Calculated properties

CsTlW2O8 (P-3) was studied in r2SCAN+U, where its mass that the first step gives off as O2 equals 0.6 %.